Simulation summary

[strained cells' stresses (r2SCAN)] YGeSbTe4 [Pnma], temperature: 900, bands: hse06, carriers: holes, doping: 19: longitudinal modulus, as AMSET was given it = 41 GPa